crystal & symmetry & system & method & remark & result \\
\hline
ZrSnS2Te2 & Pm & 2D sheet, 1 monolayer & SOGGA & - & calculated electronic band gap 0.00 eV \\
Mg2Au4CuSn & R-3m & neutral Au vacancy (V_Au) (14-fold site), calculated in a cell of 32 atoms & r²SCAN+SOC & - & density of states within about 0.4 eV of the Fermi energy 0.283 states/eV per atom \\
HfFeP & Pnma & (100) surface, 15.5 Å film & HSE & - & WF 4.85 eV \\
Cd3Zn2S5 & C2 & - & HSE & - & shortest interatomic distance 2.352 Å \\
LaPtI & - & Te at the I position (Te_I) in a sheet, site fraction 1/8 & GGA-PBEsol & doubtful: the moment doesn't fit the electron count, so bands are partly filled on this k-mesh & total spin moment per cell 0.770 Bohr magnetons; maximum atom-resolved spin moment 0.058 Bohr magnetons \\
(110) Mg3HfNi4 surface & P4/mmm & 4.3 Å thick layer & HSE & - & calculated electronic band gap 0.00 eV \\
(110) MgAgAs-type ErAuSn surface & - & 4.7 Å thick layer & r²SCAN & - & net spin moment 0.95 μ_B/atom \\
Hf2GeSb & R3m & neutral N interstitial defect (N_i), calculated in a cell of 28 atoms & r²SCAN & - & largest atomic shift in the host crystal 0.218 Å \\
Y7Pd2Se2 & Imm2 & neutral Y vacancy (V_Y) (next to 2 Pd and 2 Se), supercell size: 33 atoms, reference: pure elements & PET-OMat-S (machine-learned potential) & - & energy of formation 2.02 eV \\
(010) Ba2Pt2In surface & C2/c & 6.2 Å thick layer & HSE & doubtful: it includes the strain energy of another functional's geometry & γ_surf 0.69 J/m2 \\
Zn4SSeTe2 & I-42m & - & HSE & - & hole effective mass (harmonic mean over directions) 0.281 m₀ \\
(110) NbV5W4 surface & P4/mmm & 8.6 Å thick layer & PET-OMAD-S (machine-learned potential) & - & γ_surf 2.92 J/m2 \\